DFT results

## Ti4Os5Al (105) surface (space group P4/mmm, #123)
r2SCAN results
surface energy: 3.1 J/m²

## YMoF6 (space group R-3, #148)
r2SCAN+U results
bulk modulus: 6 GPa

## BaY2O4 (space group Pnma, #62)
r2SCAN results
electronic permittivity: 4.00
lowest optical vibration at Γ: 56 cm⁻¹
highest vibration at Γ, with the longitudinal shift: 583 cm⁻¹
mean frequency of the polar vibrations: 206 cm⁻¹

## H-NdBO3
r2SCAN results
lattice thermal conductivity along a at 300 K by the Boltzmann equation in r2SCAN: 2.94 W/(m K)
lattice thermal conductivity along b at 300 K by the Boltzmann equation in r2SCAN: 2.78 W/(m K)
lattice thermal conductivity along c at 300 K by the Boltzmann equation in r2SCAN: 3.02 W/(m K)
free path beyond which half of the heat is carried at 300 K by the Boltzmann equation in r2SCAN: 17.6 nm
mean lattice thermal conductivity with one isotope of each element at 300 K by the Boltzmann equation in r2SCAN: 2.75 W/(m K)
share of the heat-carrying phonons' scattering that is by four-phonon collisions at 300 K by the Boltzmann equation in r2SCAN: 14.1 %

## CaCu5-type ThFe5
phonons alone in PBEsol, with the spins held in order, at 300 K results
phonon-limited mean free path of electrons at 300 K: 3.9 nm
phonon-limited resistivity at 300 K: 29.83 μΩ cm

## Sb3AsS6 (space group Pmc21, #26)
HSE06+D3 results
net moment: 0.0 μB per atom

## MnPtSO6 (space group P-31c, #163)
r2SCAN+U results
largest atomic moment: 4.30 μB
magnetisation: 0.00 T
lead of parallel spins over the best other order: -4 meV per magnetic atom

## AsTe (311) surface (space group Fm-3m, #225)
r2SCAN+rVV10 results
surface energy: 0.5 J/m²

## Hf2ZrN (space group P63/mmc)
r2SCAN results
net moment: 0.0 μB per atom

## Cu3SbTe4 (space group I-42m), (102) surface
r2SCAN results
work function: 5.1 eV

## Sc4Bi3Te (space group Cmmm, #65)
r2SCAN results
volume: 27 Å³ per atom

## ordered ZnSe0.25S0.75 (space group P-43m, #215)
r2SCAN results
lattice thermal conductivity along a at 300 K by the Boltzmann equation in r2SCAN: 21.11 W/(m K)
lattice thermal conductivity along b at 300 K by the Boltzmann equation in r2SCAN: 21.11 W/(m K)
lattice thermal conductivity along c at 300 K by the Boltzmann equation in r2SCAN: 21.11 W/(m K)
free path beyond which half of the heat is carried at 300 K by the Boltzmann equation in r2SCAN: 323.0 nm
mean lattice thermal conductivity with one isotope of each element at 300 K by the Boltzmann equation in r2SCAN: 22.40 W/(m K)
share of the heat-carrying phonons' scattering that is by four-phonon collisions at 300 K by the Boltzmann equation in r2SCAN: 14.5 %